crystal & system & method & remark & result \\
\hline
bare Ru(0001) & reaction C6H5S* + H2O → PhSH + OH* at a full inhibitor layer of benzenethiol (bound by PhSH → C6H5S* + ½ H2; 1.9 per nm²), 1.57 nm² cell, gas at 10 Pa & transition-state theory on r²SCAN+rVV10 & this method missed its lab check on layers' densities and losses & Arrhenius activation energy for reaction from the adsorbed state (250 °C) 0.99 eV; log10 of the prefactor of the reaction from the adsorbed state in s⁻¹ at 250 °C 10.8; log10 of the first-order rate constant for reaction of the adsorbed species, in s⁻¹, at 250 °C 1.2; lg(k_rev/s⁻¹), T = 250 °C 12.5; k_B T² d ln k_des/dT for the gaseous product at 250 °C 3.19 eV; log10 A (s⁻¹) for desorption of the gaseous product at 250 °C 19.5 \\
wurtzite-phase ZnO(0001) hydroxylated to a coverage of 5.6 bridge-bonded OH per nm² & reaction [C6H6N]* + MoO2Cl2 → Cl* + [C6H6N]MoO2Cl at a full inhibitor layer of aniline (bound by aniline + OH* → C6H6N* + H2O; 4.9 per nm²), less one molecule per cell,, 1.44 nm² surface unit cell, gas-phase pressure of 10 Pa & transition-state theory on r²SCAN+rVV10 & not checked against measurements; an unconfirmed saddle; the polar slab has an unscreened field; with estimated vibrations & Arrhenius activation energy for reaction from the adsorbed state (400 °C) 0.11 eV; log10 of the prefactor of the reaction from the adsorbed state in s⁻¹ at 400 °C 13.2; log10 of the first-order rate constant for reaction of the adsorbed species, in s⁻¹, at 400 °C 12.4; lg(k_rev/s⁻¹), T = 400 °C 12.6; log10 of the reaction probability per impingement at T = 400 °C -2.0 \\
clean WC(0001) (W-terminated) & reaction Hf(NEtMe)4 → C12H31HfN4* + H* (by C-H scission; Hf(NEtMe)4 = tetrakis(ethylmethylamido)hafnium), A = 0.88 nm² per cell & optB88-vdW//r²SCAN+rVV10 & r2SCAN+rVV10 missed its lab check on barriers; crowded by its periodic images & E_TS relative to the separated reactants -3.12 eV \\
clean W(110) surface & HfI4 adsorbed on a full inhibitor layer of butanethiol (bound by BuSH → C4H9S* + ½ H2; 6.1 per nm²), 1.48 nm² surface unit cell, gas-phase pressure of 10 Pa & transition-state theory on r²SCAN+rVV10 & not checked against measurements; with estimated vibrations & log10 of the equilibrium fractional coverage by the intact molecule at 250 °C, ignoring reactions -10.7 \\
bare Cu(111) & reaction HfCp(NMe2)3 → C11H22HfN3* + H* (by C-H scission; HfCp(NMe2)3 = (cyclopentadienyl)tris(dimethylamido)hafnium) at a full inhibitor layer of isopropanol (bound by iPrOH → C3H7O* + ½ H2; 3.4 per nm²), 1.48 nm² cell, gas at 10 Pa & transition-state theory on rev-vdW-DF2//r²SCAN+rVV10 & not checked against measurements; a product has no bond to the surface, and might desorb; the inhibitors move aside, over an unknown barrier; with estimated vibrations & lg(k_rev/s⁻¹), T = 250 °C 11.4 \\
TiN(100) (clean surface) & reaction Y(MeCp)3 → Y(MeCp)2* + MeCp* (Y(MeCp)3 = tris(methylcyclopentadienyl)yttrium) at a full inhibitor layer of aniline (bound by aniline → C6H6N* + ½ H2; 4.5 per nm²), less one molecule per cell,, A = 1.78 nm² per cell & r²SCAN+rVV10 & not checked against measurements; a surface atom is drawn up, over an unknown barrier; from a constrained structure, not a true saddle & E_TS relative to the separated reactants 6.22 eV; activation barrier relative to the adsorbed state 7.03 eV; increase in TS energy caused by the inhibitor, relative to the uninhibited surface, each at its best site 6.85 eV \\
amorphous SiO₂ with 4.1 OH/nm² & reaction O-[C3H9Si]* + Mn(iPr-amd)2 → O-Mn(iPr-amd)* + [C3H9Si]iPr-amd (Mn(iPr-amd)2 = bis(N,N'-diisopropylacetamidinato)manganese) at a full inhibitor layer of (dimethylamino)trimethylsilane (bound by SiMe3(NMe2) + H* → SiC3H9* + C2H7N; 2.8 per nm²), A = 1.45 nm² per cell & r²SCAN+rVV10 & an unconfirmed saddle; one patch of a glass that a learned potential made; the slab has a lower form & Bader net atomic charge of the reacting O at the saddle point -1.67 e; Bader net atomic charge of the reacting Si at the saddle point 2.95 e; Bader net atomic charge of the reacting Mn at the saddle point 1.44 e; Bader net atomic charge of the reacting N at the saddle point -1.28 e \\
m-ZrO₂(1̄11) hydroxylated with 4.5 bridging OH nm⁻² & reaction O-H* + MoCl5 → O-MoCl4* + HCl at a full inhibitor layer of ethanol (bound by EtOH + OH* → C2H5O* + H2O; 4.5 per nm²), less one molecule per cell,, 1.33 nm² surface unit cell, gas-phase pressure of 10 Pa & transition-state theory on optB88-vdW//r²SCAN+rVV10 & not checked against measurements; with estimated vibrations & log₁₀ of the net reaction rate per surface site (s⁻¹) at 250 °C, side reactions ignored 4.1; log₁₀ of the net reaction rate per surface site (s⁻¹) at 400 °C, side reactions ignored 4.1; log₁₀ of the net reaction rate per surface site (s⁻¹) at 550 °C, side reactions ignored 4.0 \\